Calculated properties

Within B2GP-PLYP-D3(BJ)//ωB97X-D3(BJ), the gas-phase dissociative ionization e⁻ + MeOCH2CH2OMe → CH3OCH2CH2OCH2⁺ (rearranged) + H + 2 e⁻ (parent molecule: 1,2-dimethoxyethane) (remark: this method's mean absolute error is over its lab check's limit) is found to have a thermochemical threshold Eth(0 K) of 10.16 eV.

Within r2SCAN+rVV10, La/Nb co-substituted HfO₂ (monoclinic, P21/c) with cation fractions of 3.12% and 3.12%, respectively (no applied stress, one SQS realization with cell contents Hf₃₀LaNbO₆₄) (remark: not checked against measurements) is found to have a min(apc, bpc, cpc) of 5.106 Å, an intermediate axis length of the pseudocubic unit cell of 5.202 Å and a maximum pseudocubic lattice parameter of 5.262 Å.

Within r2SCAN with half a core hole, an O atom (neighbours Ga at 1.87 Å (which has 4 O), Ga at 1.98 Å (5 O), Zn at 2.05 Å (5 O)) in amorphous In-Ga-Zn oxide (In:Ga:Zn = 2:1:2) (defect-free, quenched sample 2, 1 eV broadening, energy scale calibrated to ZnO's measured peak) (remark: such values missed their lab check; a learned potential made the glass) is found to have an oxygen K-edge photoabsorption onset (defined by σ reaching 0.25 Mb) of 532.25 eV, an intensity-weighted mean energy of the O K-edge absorption (528–548 eV) of 538.75 eV, an O K-edge XAS peak position (1st of 2 peaks) of 534.8 eV and an O K-edge absorption peak energy (2nd of 2 peaks) of 542.2 eV.

Within rev-vdW-DF2, substitutional Se on the Sn site in a freestanding puckered SnSe monolayer (remark: depends on the cell's size; the same atoms are lower as another defect; one charge is never the lowest in HSE06 (negative U); such values missed their lab check) is found to have a (0/-1) CTL above the VBM of -0.01 eV, a (0/-1) CTL below the CBM of 1.02 eV and an ε(0/-1) − E_vac of -4.55 eV.

Within r2SCAN, a S_Cu substitutional defect at the Σ5 (310)[001] symmetric tilt GB in CuAl₂ (θ) (Cu-site substitution, d = 2.6 Å from the GB plane, GB area per solute 0.91 nm²) (remark: not checked against measurements; the solute relaxes over 1 Å off that site) is found to have an E_seg vs. substitutional solute in bulk CuAl₂ (E_seg < 0: segregation favored) of -0.09 eV.

Within HSE06 + transition-state theory with r2SCAN prefactors, interstitial H in amorphous In-Ga-Zn oxide (In:Ga:Zn = 5:1:6) (mean over sites) (remark: a learned potential made the glass; not checked against measurements) is found to have a base-10 logarithm of the transition-state-theory rate (per second) of the lowest-barrier proton migration step to another O, q = +1, 100 °C of 6.0, a base-10 logarithm of the transition-state-theory rate (per second) of the lowest-barrier proton migration step to another O, q = +1, 250 °C of 8.0 and a base-10 logarithm of the transition-state-theory rate (per second) of the lowest-barrier proton migration step to another O, q = +1, 400 °C of 9.0.

A Zn atom (neighbours O at 2.02, 2.04, 2.04 and 2.13 Å; H at 1.67 Å; nearest metal Zn at 2.82 Å; 1.66 Å from the defect) at interstitial H (charge -1; as H on metal; nearest metals Zn at 1.7 Å, In at 1.9 Å, Zn at 2.3 Å, Zn at 2.9 Å and Ga at 3.1 Å) in non-crystalline In–Ga–Zn oxide with [In]:[Ga]:[Zn] = 1:1:2 was studied in HSE06 on r2SCAN geometries (remark: such values missed their lab check; a learned potential made the glass; usually not the lowest form at this charge; includes a lasting rearrangement of the glass), where its ⁶⁷Zn C_Q equals 27.8 MHz and its electric field gradient asymmetry parameter equals 0.15.

The point defect Niᵢ in orthorhombic GeAsSe (No. 52) was studied in r2SCAN+rVV10 with HSE06 band edges (remark: a lower state may be missing; a further charge may be stable), where its lower limit of the stable charge states equals 0.00 e.